Computed values

| Compound | Space group | Case | Method | Remark | Result |
|---|---|---|---|---|---|
| PbZrO3 | Amm2 | +1.5% shear strain between [100] and [010] | PET-MAD-S 1.6 (machine-learned potential) | - | energy relative to the unstrained cell 0.744 meV/atom; shear stress 1.076 GPa |
| RuAl₂ | I4/mmm | under biaxial strain of +1.5% in the (100) plane, other dimensions fixed | AM05 | - | energy relative to the unstrained cell 7.662 meV/atom; mean in-plane stress, positive in tension 5.843 GPa |
| Rb₂MgMnF₆ | P4/mmm | ε_biax = +1.5% in the (001) plane | MACE-MPA-0 (machine-learned potential) | not the ground state | energy relative to the unstrained cell 2.362 meV/atom; mean in-plane stress, positive in tension 1.611 GPa |
| cubic Laves phase Au₂Pb | - | ε_biax = -1% in the (001) plane | EAM (force field) | - | energy relative to the unstrained cell 1.240 meV/atom; mean in-plane stress, positive in tension -0.953 GPa |